DFT results

Compound  Functional  Remark  Activation barrier relative to the adsorbed reactant [eV]
CH3CHCHC* → CH2CHCHC* + H* on Rh(211)  r²SCAN+rVV10//rev-vdW-DF2  the same calculation in rev-vdW-DF2 missed its lab check; the slab's lower magnetic state isn't used  0.24